[r2SCAN] tetragonal barium metaplumbate (I4/mcm) (remark: doubtful: the gap is so narrow that the bands may be crossed or inverted): theoretical band-gap energy = 0.1 eV
[mBJ] rhombohedral potassium niobate, -1.5% uniaxial deformation along [11̄00]: theoretical band-gap energy = 2.9 eV
[LC-ωPBE] BaSrCdAs2 (Cmc21), on the lattice of BaSrMgAs2: theoretical band-gap energy = 5.5 eV
[HSE06] monoclinic Hg₃ZnS₃Se (Pm): theoretical band-gap energy = 0.7 eV
[evGW@r2SCAN] monoclinic MgZn₂C₃N₆ (C2/m): theoretical band-gap energy = 5.2 eV
[LDA+SOC] Ga3PAs2 (P3m1), +1.5% uniaxial strain along [0001]: theoretical band-gap energy = 0.4 eV
[HSE06] rhombohedral Si₃C (R3m), at p = 5 GPa: theoretical band-gap energy = 0.0 eV
[PBE0] monoclinic RbLiZnO₂ (C2/m): theoretical band-gap energy = 4.6 eV
[r2SCAN+SOC] trigonal C₅Ge₄Si₃ (P3m1): theoretical band-gap energy = 0.0 eV
[r2SCAN] tetragonal Ta₅NbC₄ (P4/m), at p = 6 GPa: theoretical band-gap energy = 0.0 eV
[PBEsol+D3(BJ)] orthorhombic InAl₂PAs₂ (Imm2), at p = 1 GPa: theoretical band-gap energy = 1.4 eV
[r2SCAN+D4] monoclinic Cd₆SeS₃Te₂ (C2): theoretical band-gap energy = 1.0 eV
[HISS] monoclinic Ta₂CdCl₆ (C2/m): theoretical band-gap energy = 0.0 eV
[PBEsol] rhombohedral BaPbF₆ (barium hexafluoroplumbate) (R3̄), shear strain of +2.25% between the [11̄00] and [0001] directions: theoretical band-gap energy = 3.3 eV
[WC] Pd3Zn (Pm-3m), +0.75% biaxial strain in the (001) plane: theoretical band-gap energy = 0.0 eV
[GW (G₀W₀@HSE06)] CuSeO3 (P-1), at 4 GPa (remark: not the ground state): theoretical band-gap energy = 4.6 eV [observed: CuSeO3 (phase not stated) at ambient pressure: band gap 3.9 eV]